First-principles data

When the Cl⁻ + ZrF$_{2}$ dissociation channel of isolated ZrF$_{2}$Cl⁻ is calculated with ωB97M-V//ωB97X-D3(BJ) (remark: not checked against measurements; a ground state's spin is unsure), the dissociation energy at 0 K is 2.96 eV. When the aqueous cleavage of the Si-N bond of Si(NHSiH3)3-NH2 (a cluster model of silicon nitride) by F⁻ with NH4⁺ (3 further explicit waters, etchant at 1 mol/L, its parts already together, associative path) is calculated with PBE0-D3(BJ)/SMD//B3LYP-D4 (remark: this method missed its lab check), the Gibbs energy of the reactant complex relative to the separated reactants (25 °C) is 22.5 kJ/mol, the Gibbs energy of the first transition state relative to the separated reactants (Si-F forms, 25 °C) is 49.2 kJ/mol, the Gibbs energy of the intermediate relative to the separated reactants (adduct, 25 °C) is -7.0 kJ/mol, the Gibbs energy of the second transition state relative to the separated reactants (Si-N breaks, 25 °C) is 14.8 kJ/mol and the Gibbs energy of the product complex relative to the separated reactants (25 °C) is -14.7 kJ/mol. When Ti(HI)NI(a) → TiNI(a) + HI(a), TiN(100), N/Ti termination is calculated with RPBE//rev-vdW-DF2, the activation barrier from the adsorbed reactant is 0.42 eV. When the reaction Si-Si + H2 → Si-H + H-Si of one molecule with one Si-Si bond in a-SiC:H (42 at.% H, Si$_{40}$C$_{44}$H$_{60}$) (at one 2.49 Å bond picked for a low product, with the attacked Si bonded to 3 C and 1 Si, and the leaving Si to 1 H, 2 C and 1 Si at angles of 96°, 107° and 119° to the bond) is calculated with PBE0-D3(BJ) on r²SCAN+rVV10 geometries (remark: the same calculation in r2SCAN+rVV10 missed its lab check on reaction energies; the glass is a bond-switching model), the reaction energy (from the free gas and the empty glass, negative if favourable) is -0.82 eV. We ran LAK + Boltzmann transport with a constant mean free path on CsCl-type PdAl (DFT-r2SCAN optimised crystal structure) (remark: not checked against measurements) and found that its transverse orbital magnetoresistance Δρ/ρ (averaged over three axes, with field times mean free path at 100 T nm) is 0.67 %, its transverse orbital magnetoresistance Δρ/ρ (averaged over three axes, with field times mean free path at 1000 T nm) is 14 %, its longitudinal orbital magnetoresistance Δρ/ρ (averaged over three axes, with field times mean free path at 100 T nm) is 0.12 % and its longitudinal orbital magnetoresistance Δρ/ρ (averaged over three axes, with field times mean free path at 1000 T nm) is 5.5 %. We ran r²SCAN+rVV10 on h-BN-like Al$_{0.75}$Sc$_{0.25}$N with 2.08% In substitution on the cation sublattice, layers constrained to be planar (fully relaxed, single Al$_{35}$Sc$_{12}$InN$_{48}$ SQS) and found that its effective coordination number of Al is 4.6, its mean bond length of Al is 1.970 Å, its effective coordination number of Sc is 4.9, its mean bond length of Sc is 2.105 Å, its effective coordination number of In is 4.7 and its mean bond length of In is 2.133 Å. We ran harmonic transition-state theory on r²SCAN+rVV10//rev-vdW-DF2 on the surface reaction CH$_{3}$OH_ads → CH$_{2}$OH_ads + H_ads on Rh(111) with 6.0 × 10¹⁴ cm⁻² of preadsorbed CO (slab area 1.01 × 10⁻¹⁴ cm² per cell) (remark: the same calculation in rev-vdW-DF2 missed its lab check on clean surfaces' barriers; any barrier to entering the layer is left out; the slab's lower magnetic state isn't used) and found that its log10 of the reaction probability per collision from the gas (300 °C, if the layer doesn't block it) is 0.0. When an O atom (neighbours Ga at 1.88 Å (which has 5 O), Zn at 1.97 Å (4 O), Zn at 2.12 Å (4 O), Zn at 2.13 Å (4 O)) in a-InGaZnO$_{4}$ model prepared by cooling at 3 K/ps (undefected host, quenched structure no. 1, broadening width 1 eV, energies corrected to reproduce the experimental peak in ZnO) is calculated with LAK with a full core hole on r²SCAN geometries (remark: such values missed their lab check; a learned potential made the glass), the onset of the O K-edge absorption (where the cross-section reaches 0.25 Mb) is 532.39 eV, the centroid of the O K-edge absorption (over 528 to 548 eV) is 538.44 eV, the peak energy of the O K-edge absorption (1st of 4 peaks) is 534.1 eV, the peak energy of the O K-edge absorption (2nd of 4 peaks) is 537.6 eV, the peak energy of the O K-edge absorption (3rd of 4 peaks) is 540.4 eV and the peak energy of the O K-edge absorption (4th of 4 peaks) is 543.4 eV. When the transfer of one oxygen atom from HCOOH* to the surface, leaving CHOH*, on Mo(110) initially covered with 2.3 Cp rings/nm² (slab area 1.75 × 10⁻¹⁴ cm² per cell) is calculated with RPBE//rev-vdW-DF2 (remark: the barrier may be too high, as the path starts above the reactants' lowest state; any barrier to entering the layer is left out), the energy of the transition state relative to the gas-phase reactant is 0.03 eV. We ran HSE06 hybrid DFT on an Si2N• center near the Si$_{3}$N$_{4}$/Si(001) interface (within non-crystalline Si$_{3}$N$_{4}$, 4.1 Å from interface no. 2) (remark: one site in one model; one charge is only metastable; the glass itself may hold the carrier; this method missed its lab check) and found that its transition level above valence band of Si (+1/0) is -0.65 eV and its transition level above valence band of Si (0/-1) is -0.28 eV. When gaseous LaEtCl2⁻ (doublet, anion of: dichloro(ethyl)lanthanum) is calculated with ωB97X-D3(BJ), the La-C distance (center to ligand) is 2.495 Å, the La-Cl distance (center to ligand) is 2.688 Å, the smallest C-La-Cl angle is 107 degrees, the largest C-La-Cl angle is 112 degrees and the Cl-La-Cl angle is 115 degrees. We ran DFT (PBEsol) on a rutile TiO$_{2}$/SiO$_{2}$ (110) superlattice (1 and 3 cation planes in turn, stress-free, space group Pmm2, the ideal rutile cell's axes a ≤ b) (remark: the same calculation in r2SCAN+rVV10 missed its lab check; its symmetry isn't settled; undoped rutile TiO2 comes out much too soft) and found that its soft-mode frequency along a is 343 cm-1, its soft-mode frequency along b is 343 cm-1, its soft-mode frequency along c is 405 cm-1, its soft-mode share of the ionic permittivity along a is 0.15, its soft-mode share of the ionic permittivity along b is 0.15 and its soft-mode share of the ionic permittivity along c is 0.24.